Computed values

Crystal	System	Theory	Remark	Result
T-phase (P42/nmc) HfO₂ (101) film with 6 layers of metal ions and vacuum on both sides	indexed on a 3.6 × 3.6 × 5.2 Å cell, 1×2 cell, bare, doped with 2 Al for Hf and 1 O vacancy per 89 Å² cell, dopants in the second cation layer	PBEsol on r²SCAN+rVV10 geometries	not checked against measurements; the doped film is only metastable	energy of solution with corundum consumed and monoclinic HfO₂ released 0.263 eV per Al; doping-induced change in the vacuum level difference (dopant-side surface minus opposite surface) -0.74 eV
a free-standing (101) film of 6 cation layers cut from tetragonal (P42/nmc) ZrO2	indexed on a 3.6 × 3.6 × 5.2 Å cell, bare, doped with 1 Al for Zr and 1 interstitial H per 45 Å² cell, dopants in the outermost cation layer	PBEsol on r²SCAN+rVV10 geometries	not checked against measurements	Al doping energy ΔE with uptake of corundum Al2O3 and H₂O and release of m-ZrO₂ -0.266 eV per Al; doping-induced change in the vacuum level difference (dopant-side surface minus opposite surface) -0.46 eV